According to rev-vdW-DF2//r2SCAN+rVV10, the reaction O-Hf(C5H5)(NMe2)2* + N2H4 → O-Hf(C5H5)(NMe2)(NHNH2)* + HNMe2 (co-reactant's ligand exchange; following O-H* + HfCp(NMe2)3 → O-Hf(C5H5)(NMe2)2* + HNMe2; the grafted Hf is bonded to one O of the surface) on hydroxylated (101) surface of α-cristobalite SiO₂, 4.9 OH nm⁻², all single silanols (1.63 nm² cell) (remark: not checked against measurements) has a ΔE_ads before reaction (negative if bound) of -0.87 eV, an E_rxn (separated products vs. separated reactants) of -0.42 eV, a pre-desorption reaction energy, from separated reactants to adsorbed products of -0.49 eV and an E_des of the gaseous product of 0.06 eV. According to r2SCAN+rVV10, the etch step (*C)2(*CH)CH + Cl(g) → (*C)2(*CH)C• + HCl(g) (Cl• taking H) on diamond(100)-(2×1) surface whose dimer atoms each carry one H (1.01 nm² cell) (remark: not checked against measurements; the gas has taken charge in one state, which semilocal DFT tends to put too low; without the halogen atom's spin-orbit coupling) has an adsorption energy of the reactant in the initial state, negative when bound of -0.93 eV. According to RPBE//r2SCAN+rVV10, the reaction N-SiH2(NHtBu)* + H → N-SiH(NHtBu)* + H2 (hydrogen abstraction by a radical; following N-H* + SiH2(NHtBu)2 → N-SiH2(NHtBu)* + tBuNH2; the grafted Si is bonded to one NH of the surface) on β-Si₃N₄(0001) surface with 6.0 NH₂/nm² and 6.0 NH/nm² (1.50 nm² cell) (remark: not checked against measurements; no other adsorption site was searched) has a pre-reaction adsorption energy (negative = energetically favorable) of 0.11 eV. According to rev-vdW-DF2//r2SCAN+rVV10, the etch step Br2(g) → Br (held as an anion, near the surface but with no covalent bond to it) + Br (on the site's own Si and its neighbour Si), with the surface's Si-Si (the named bond) parted (the first reaction of Br2 near the Si-Si chain bond of (*Si)(*SiH)SiBr2; once the site has reacted with 1 HBr) on Si(110) with a single hydrogen atom chemisorbed on each first-layer silicon atom (1.25 nm² cell) (remark: not checked against measurements) has an energy of adsorption before reaction (negative = favourable) of -0.44 eV and a product energy minus the sum of the isolated reactant energies of -0.19 eV. At the rev-vdW-DF2//r2SCAN+rVV10 level, the ligand transfer F* + SiHCl(CH3)2 → Cl* + SiHF(CH3)2, which hands Cl to a top Li atom (originally bonded to 5 F) on (100) LiF (1.18 nm² cell) (remark: not checked against measurements) shows an adsorption energy of the reactant in the initial state, negative when bound of -0.28 eV, an energy of the adsorbed product state with respect to the separated reactants of 0.54 eV and a reaction energy from the separated reactants to the separated products, in the surface's lowest form found of 0.00 eV. According to HSE06-D3(BJ)//r2SCAN+rVV10, the reaction O-H* + WF6 → O-WF5* + HF (first ligand exchange) on (0001) surface of α-Al₂O₃, hydroxylated with 5.1 terminal and 5.1 bridging OH per nm² (1.37 nm² cell) (remark: not checked against measurements) has a pre-reaction adsorption energy (negative = energetically favorable) of -0.95 eV, an energy of reaction ΔEr (reactants and products both separated) of -0.84 eV, a pre-desorption reaction energy E_rxn (vs. separated reactants) of -1.75 eV and a desorption energy E_des of the gaseous product of 0.92 eV. At the r2SCAN+rVV10 level, the reaction TiCl4 → TiCl3* + Cl* (dissociative adsorption) on bare p(2×2) reconstruction of Ge(100), dimers buckled (1.28 nm² cell) (remark: not checked against measurements) shows a ΔE_ads before reaction (negative if bound) of -1.15 eV, a reaction energy with the separated reactants as the zero of energy, to the product of -1.28 eV and a reaction energy at the most stable site found, from separated reactants to product of -1.33 eV. According to r2SCAN+rVV10, the etch step Cl(g) → Cl (on its neighbour Si), with none of the surface's bonds parted (the first reaction of Cl• near the Ge-Si back bond of (*Si)2(*SiCl)GeCl) on 2×1-reconstructed Si₀.₅Ge₀.₅(100) surface, one Cl per dimer atom (near the site: one Si atom starts bonded to Si at 2.35, Ge at 2.38, Ge at 2.40, Ge at 2.40 Å, 1.22 nm² cell) (remark: not checked against measurements; one random arrangement of the alloy; without the halogen atom's spin-orbit coupling) has an adsorption energy of the reactant in the initial state, negative when bound of -0.31 eV. At the r2SCAN+rVV10 level, the etch step (*O)2Si(OH)2 + H2O(g) → (*O)Si(OH)3 + *OH (H2O breaking the Si-O back bond, with a neighbouring group of the surface as the proton's relay; once the site has reacted with 1 H2O) on amorphous Si₂N₂O terminated with 1.7 NH₂, 3.4 OH and 3.4 NH groups per nm² (at the Si that starts bonded to O at 1.60, O at 1.63, O at 1.63 and O at 1.63 Å, whose 1.63 Å bond breaks, 1.18 nm² cell) (remark: not checked against measurements; one patch of a glass that a learned potential made; one site of one small amorphous model; the surface is metastable, as it has a lower form) shows an energy of adsorption before reaction (negative = favourable) of -0.80 eV and a reaction energy from separated reactants to product at the most favorable site found of -1.04 eV. According to rev-vdW-DF2//r2SCAN+rVV10, the reaction NH3(g) + CH3* → NH2* + CH4(g) (exchange with a surface group; the molecule's H atom bonds to the surface group's C atom, and the rest of the molecule stays on the surface) at a surface Ga atom on otherwise clean GaN(101̄0) with one Mg atom in the nearest like top site that isn't bonded to the site (a neighbouring N bears H, 1.32 nm² cell) (remark: not checked against measurements) has a ΔE_ads before reaction (negative if bound) of -1.47 eV, an E_rxn (separated products vs. separated reactants) of -0.56 eV, a pre-desorption reaction energy, from separated reactants to adsorbed products of -0.88 eV and an E_des of the gaseous product of 0.33 eV. According to rev-vdW-DF2//r2SCAN+rVV10, the reaction GaCl(g) + H* → GaHCl* (insertion in a surface bond) at a surface In atom on H-covered InN(0001) (H on three top atoms in four, 1.30 nm² cell) (remark: not checked against measurements) has a ΔE_ads before reaction (negative if bound) of -1.57 eV and a reaction energy with the separated reactants as the zero of energy, to the product of -1.54 eV. According to ωB97M-V//r2SCAN+rVV10, the reaction SiH2Cl2(g) + H* → SiH2Cl* + HCl(g) (exchange with a surface group; the molecule's Cl atom bonds to the surface group's H atom, and the rest of the molecule stays on the surface) at a surface N adatom on H-covered GaN(0001)-2×2 with N adatoms (1.05 nm² cell) (remark: not checked against measurements) has a ΔE_ads before reaction (negative if bound) of -0.42 eV, an E_rxn (separated products vs. separated reactants) of -0.27 eV, a pre-desorption reaction energy, from separated reactants to adsorbed products of -0.63 eV and an E_des of the gaseous product of 0.36 eV. According to HSE06-D3(BJ)//r2SCAN+rVV10, the reaction OH* + N2H4 → NHNH2* + H2O (surface group's replacement) on hydroxylated rutile SnO₂(110) with 4.7 terminal OH and 4.7 bridging OH per nm² (1.29 nm² cell) (remark: not checked against measurements; sensitive to the slab's thickness) has a ΔE_ads before reaction (negative if bound) of -0.69 eV, an energy change from the separated reactants to the separated products, at the energetically preferred site found of -0.12 eV and a pre-desorption reaction energy, from separated reactants to adsorbed products of -0.26 eV. According to r2SCAN+rVV10, the reaction CBr4(g) → CBr3* + Br* (dissociative adsorption) at the two atoms of one dimer (bare As and bare As) on clean β2(2×4)-reconstructed GaAs(001) (the dimer is a top one, 2.55 nm² cell) (remark: not checked against measurements; the adsorbed state is at another site) has a ΔE_ads before reaction (negative if bound) of -0.78 eV. According to RPBE//r2SCAN+rVV10, the reaction O-H* + Zn(acac)2 → O-Zn(acac)* + Hacac (first ligand exchange) on hydroxylated wurtzite ZnO(0001) with 5.6 bridging OH/nm² (1.08 nm² cell) (remark: not checked against measurements; a bond of the adsorbed molecule has already changed; the polar slab has an unscreened field) has a ΔE_ads before reaction (negative if bound) of 0.55 eV. At the RPBE//r2SCAN+rVV10 level, the reaction SbH3(g) → SbH2* + H* (dissociative adsorption; SbH2 goes to the In atom and H to the P atom) at the two atoms of one dimer (bare In and bare P) on clean InP(001)-2×4 reconstruction with mixed dimers (2.77 nm² cell) (remark: not checked against measurements) shows a pre-reaction adsorption energy (negative = energetically favorable) of -0.02 eV and an E_rxn of the product vs. separated reactants of -0.88 eV.